First-principles data

When CsKClI in R3m is calculated with WC, the hole effective mass (harmonic mean over directions) is 1.657 m₀.
When YAl4GaN6 in P3m1 is calculated with LDA, the hole effective mass (harmonic mean over directions) is 0.830 m₀.
When a free-standing 2D crystal of CdMnCl₄ (in-plane uniaxial ε = +2%, ⊥ shortest lattice translation, other dimensions kept constant) is calculated with PBE (remark: doubtful), the hole effective mass (harmonic mean over directions) is 1.442 m₀.
When LiCuCl2 in P4/mmm is calculated with rSCAN, the hole effective mass (harmonic mean over directions) is 0.940 m₀.
When ordered CdS₀.₈Se₀.₂ in R3m is calculated with LDA, the hole effective mass (harmonic mean over directions) is 0.305 m₀.
When GeSn₂N₄ in Pm (at 2 GPa) is calculated with r2SCAN (remark: doubtful), the hole effective mass (harmonic mean over directions) is 1.888 m₀.
We ran PBE+D3 on Al4PAs2Sb in Pmm2 (remark: doubtful) and found that its hole effective mass (harmonic mean over directions) is 0.253 m₀.
We ran PBEsol on Li₂HgSiTe₄ in I4̄2m (remark: doubtful) and found that its hole effective mass (harmonic mean over directions) is 0.298 m₀.